HSE06-D3(BJ)//r²SCAN+rVV10 run on α-cristobalite SiO₂(101) with 4.9 Q3 silanols (single Si-OH) per nm², reaction O-Sb(OEt)2* + Te(SiMe3)2 → O-Sb(OEt)(Te(SiMe3))* + SiMe3(OEt) (ligand swap with a co-reactant; following O-H* + Sb(OEt)3 → O-Sb(OEt)2* + EtOH; the grafted Sb is bonded to one O of the surface), A = 1.63 nm² per surface cell (remark: not checked against measurements) finished: precursor-state adsorption energy before reaction (negative = bound) = -0.93 eV, reaction energy ΔE, separated reactants → separated products = -0.96 eV, reaction energy to the adsorbed product state, referenced to the separated reactants, before desorption = -0.84 eV